Calculated properties

TiBr₄ adsorbed on an aluminum-terminated Al₃Ti(110) slab precovered with 17.1 hydrogen atoms per nm², cell cross-section 1.4 nm^2
functional: RPBE//rev-vdW-DF2
remark: the same calculation in rev-vdW-DF2 missed its lab check on clean surfaces; the program warned about an electronic state; the search may have missed a lower arrangement of the layer; it binds differently on the clean surface
ΔΔE_ads vs. clean surface (positive = weaker binding): 0.77 eV

diamond cubic elemental silicon, point defect Ni_{Si}, q = -1, spin S = 1/2
functional: r2SCAN + T-matrix
remark: not checked against measurements; leaves out scattering by the defect's spin or reorientation; rough, as its electronic state depends on the k-points; sensitive to a small gap between the defect's levels
lowest frequency of resonant phonon scattering, identified from phase shifts, sharp or broad: 2.1 THz

amorphous 2:1:2 indium-gallium-zinc oxide, Ga atom (bonded to 4 O; 3.53 Å from the defect) at an O vacancy holding two H (charge +2; as one H on metal and a hydroxyl; the missing O was bonded to 3 In and 1 Zn; nearest metals Zn at 1.9 Å, In at 2.1 Å, In at 2.2 Å, Ga at 3.7 Å and In at 3.8 Å)
functional: LAK on r2SCAN geometries
remark: such values missed their lab check; a learned potential made the glass; the sign means little, as η is near 1
quadrupole interaction constant C_Q of the ⁷¹Ga nucleus: -15.8 MHz

TiO₂ (anatase, 16 f.u.) with Dy on 1 of the Ti sites and F on 1 of the O sites, space group P1, fully optimized lattice, most stable atomic arrangement found, axes referred to ideal anatase with a ≤ b
functional: LDA
remark: the same calculation in r2SCAN+rVV10 missed its lab check; functionals give different space groups; the cell is polar, so this may be a frozen ferroelectric's response
wavenumber of the soft transverse optical phonon polarised along a: 252 cm^-1
ω_soft (E ∥ b): 31 cm^-1
soft TO mode frequency for E ∥ c: 316 cm^-1
fraction of the a-axis ionic permittivity due to the soft mode: 0.50
fractional soft-mode contribution to ε_ion along b: 0.59
soft-mode fraction of the ionic dielectric constant along c: 0.23

fluorinated m-HfO₂(1̄11) at a coverage of 18.3 F atoms nm⁻², surface F atom (bonded to Hf; 0.5 Å below the adsorbate-free surface's top heavy atom) beside reacted AlHMe2 (split into CH3Al (on F) and CH4 (with no bond to the surface)), adsorbed at an areal density of 0.76/nm²
functional: r2SCAN ΔSCF on r2SCAN+rVV10 geometries
remark: its lab check passed, but had no case like this; the surface is metastable, as it has a lower form; other products may be lower
F 1s core ionization energy (relative to the vacuum level of the surface with no adsorbate, calibrated using one experimental peak): 691.27 eV

MFM capacitor at V = 0 (film: Pca21 ZrO₂ (001), both electrodes: Ta (110)), 8 cation layers in the film, Ta (bcc, Im-3m) strained to the film's in-plane lattice, sharp-interface monodomain model, P defined with respect to cubic fluorite
functional: r2SCAN+rVV10
remark: this method missed its lab check; includes any change in the interface's bonding
electron barrier with polarization pointing away from the electrode minus that with it pointing toward the electrode: -0.47 eV
effective screening length of the electrodes: -0.035 Å

borosilicate glass with an atomic ratio B:Si = 4:15 (modeled as Si₃₀B₈O₇₂), reaction B-O + HCl → B-Cl + H-O of one molecule with one B-O bond, reacted state of one typical bond of 1.37 Å, first shell of 3 O around the attacked B and 1 B + 1 Si around the departing O, whose bond angle is 131°
functional: r2SCAN+rVV10
remark: the glass is a bond-switching model
attacked-B Bader charge: 2.32 e
Bader charge of the leaving oxygen: -1.46 e
atoms-in-molecules (AIM) net charge of the molecule's chlorine: -0.72 e
transferred-H Bader charge: 0.66 e

MgCl₂(101̄4) facet, reaction Mg* + 2 Cl* + PF3(g) → Mg vacancy + MgCl2(PF3)(g) at a top Mg atom (originally bonded to 5 Cl), 1.56 nm^2 surface supercell
functional: rev-vdW-DF2//r2SCAN+rVV10
remark: not checked against measurements
overall reaction energy per atom removed: 2.84 eV

Pt(001)/P4mm-PbTiO₃(001)/Pt(001) junction in short circuit, 17 cation planes, PbO-terminated, fcc Pt strained to the film, abrupt single-domain model, with Ba in place of all the outermost cations at the top interface
functional: LDA on r2SCAN+rVV10 geometries
remark: not checked against measurements; carriers spilled into the film in r2SCAN+rVV10, so barriers and fields reflect a pinned band edge, not the interface; such voltages were far off in lab checks, mostly with the wrong sign
internal bias voltage at zero displacement field (top minus bottom electron barrier height): -0.38 V

C diffusion along the coincidence interface of Rh(111) with Ti(0001), matched at 16:13 surface cells, rotated by 13.9°, Ti strained by 1.6% and 1.6%
functional: r²SCAN
remark: this method missed its lab check; an idealized interface; the defect probably lies lower away from the interface
excess energy of C on an interstitial site over the most favorable C configuration there: 0.00 eV

a shorted capacitor of tetragonal (P4mm) KNbO3 (001) between Rh(001) electrodes, 16 cation planes thick, ending in NbO2 below and KO above, fcc Rh strained to fit the film, abrupt single-domain model, polarized toward the top interface, reached by spontaneous reversal from the opposite polarity, at the interface that the polarization points toward
functional: r2SCAN+rVV10
remark: not checked against measurements
interlayer spacing between the last cation layer of the film and the first electrode layer: 2.56 Å
buckling of the interfacial electrode plane: 0.30 Å
net Bader charge on the half of the electrode adjacent to the interface: 0.56 e/nm²
average Bader charge of the film's outermost O atoms: -1.12 e
Δz_max of the film's O beyond its outermost cations: 0.19 Å

diamond-cubic germanium (space group Fd3̄m), (In_{Ge} + V_{Ge}) complex, total magnetic moment 1 μB for q = -2 and 0 μB for q = -3
functional: HSE06
remark: it has rearranged away from the named sites; depends on the cell's size
configuration coordinate displacement ΔQ for the -2/-3 transition: 0.79 amu^½ Å
max. atomic displacement, -2/-3: 0.03 Å

β-carborundum, point defect Co_{Si}, 3C polytype, charge 0, spin 1/2, about Cs symmetry, nucleus: Si with 4 C at 1.87 to 1.89 Å, 3.13 Å from the atom with the most spin, mean of 2 alike
functional: HSE06
remark: the isotropic part lacks core polarization
²⁹Si A-tensor principal component of least magnitude: -22.2 MHz
intermediate-magnitude principal value of the ²⁹Si hyperfine tensor: -23.0 MHz
largest-magnitude principal value of the ²⁹Si hyperfine tensor: -27.5 MHz

amorphous indium zinc oxide (1:2 In:Zn) with one O replaced by Cl, site mean
functional: DD-PBE0
remark: a learned potential made the glass; not checked against measurements; the sites that gave a value needn't be typical; some of the neutral vacancies are shallow in r2SCAN, and may ionise in a larger cell
Fermi level, counted upwards from the conduction band minimum, at which the ion takes two electrons and parts into a neutral O vacancy and a distant ion (charge +1): 0.24 eV

gaseous MoCl2, name: molybdenum dichloride
functional: G0W0@ωB97X-D3(BJ)//ωB97X-D3(BJ)
remark: not checked against measurements
binding energy of occupied level 1, counted from the highest, with levels of like energy grouped: 8.8 eV
binding energy of occupied level 2, counted from the highest, with levels of like energy grouped: 9.1 eV
binding energy of occupied level 3, counted from the highest, with levels of like energy grouped: 9.9 eV
binding energy of occupied level 4, counted from the highest, with levels of like energy grouped: 11.8 eV
binding energy of occupied level 5, counted from the highest, with levels of like energy grouped: 12.2 eV
binding energy of occupied level 6, counted from the highest, with levels of like energy grouped: 12.7 eV

NbP (space group I41md), free-standing 1.75 nm thick (112) film, 16 atomic layers, unlike faces with the top one Nb-terminated, 300 K, current along [11-1]
functional: r²SCAN
remark: not checked against measurements; magnetic here, unlike the bulk, perhaps spuriously; functionals differ widely on its moments
ballistic-limit G/W: 3.00 G₀/nm
specific ballistic conductance G_b/A: 0.133 ×10¹⁵ S/m²
conductance per unit cross section relative to bulk in the ballistic limit: 3.75
σ/σ_bulk (same constant τ): 1.91
majority-spin fraction of the ballistic conductance: 62 %